DFT results

| formula | symmetry | case | experiment | functional | formation energy [eV/atom] |
|---|---|---|---|---|---|
| BiMn3Na3P2 | C2/m, monoclinic | - | - | r2SCAN+rVV10 | -0.55 |
| Gd2NiSi3 | C2221, orthorhombic | - | - | r2SCAN meta-GGA | -0.84 |
| cesium tetraiodoferrate(III) | I41/a, tetragonal | - | - | r2SCAN+U+rVV10 | -0.77 |
| LaMg3P3 | P63/mmc, hexagonal | - | - | r2SCAN meta-GGA | -1.09 |
| CrCuFeO4 | Imma, orthorhombic | - | - | r2SCAN+U | -1.64 |
| cobalt chloride | P21/c, monoclinic | - | CoCl2 (R-3m): formation enthalpy -326 kJ/mol (298 K) | r2SCAN+rVV10 | -0.93 |
| aluminum orthoborate | Pna21, orthorhombic | - | - | HSE06 hybrid DFT | -2.74 |
| S4Y2Zn | Fd-3m, cubic | - | - | r2SCAN meta-GGA | -1.94 |
| Rb2TeI6 | Fm-3m | - | - | r2SCAN meta-GGA | -0.89 |
| orthorhombic SnTi3 | - | spin-restricted | - | DFT (PBE) | -0.30 |
| Ba2O6OsY | Fm-3m, cubic | - | - | DFT (PBE) | -2.49 |
| Ca2LaNPb | P4/mmm, tetragonal | - | - | DFT (PBE) | -0.92 |